Simulation summary

CoNi<sub>2</sub>Cu<sub>2</sub>Al<sub>5</sub>(110) (space group P4mm, no. 99), 8.2 Å thick layer by HSE06 -> net magnetization 0.1 μB/atom
NbPtCu, (11-20) slab, approximately 9 Å thick, with Mn on the outermost Cu sites by PBEsol -> net magnetization 0.6 μB/atom
FePt<sub>8</sub>, (100) slab, around 8 Å thick, {110} surface in the parent cubic setting, substitutional Cu on the outermost Pt sites by PBEsol -> net magnetization 0.5 μB/atom
MgV<sub>4</sub>S<sub>8</sub>(001) (space group F-43m, no. 216), 9.7 Å thick layer by PBEsol -> net magnetization 0.4 μB/atom
SrMoNiP<sub>2</sub>(100) (space group I-4m2, no. 119), 3.9 Å thick layer by r2SCAN -> net magnetization 0.4 μB/atom
awaruite (Ni<sub>3</sub>Fe), (311)-oriented surface, 6.3 Å thick layer by optPBE-vdW -> net magnetization 1.2 μB/atom
CaCoPdGe2 (space group I-4m2), (100) surface, 6.1 Å film by r2SCAN (remark: doubtful) -> net magnetization 0.2 μB/atom
K<sub>2</sub>MnI<sub>5</sub>Cl (space group I4mm, no. 107) by PBEsol -> net magnetization 0.3 μB/atom
FeMoO4Cl (space group P4/nmm, #129), nanosheet, 1L by TASK (remark: not the ground state) -> net magnetization 0.7 μB/atom
Li<sub>3</sub>CeSb<sub>2</sub>(10-10) (space group P-3m1, no. 164), 7.9 Å thick layer by HISS -> net magnetization 0.2 μB/atom
Rh<sub>2</sub>NiGe(110) (space group Fm-3m, no. 225), 6.2 Å thick layer by PBEsol -> net magnetization 0.3 μB/atom
MnRh<sub>2</sub>Ga(110) (space group Fm-3m, no. 225), 4.2 Å thick layer by PBEsol (remark: doubtful) -> net magnetization 1.1 μB/atom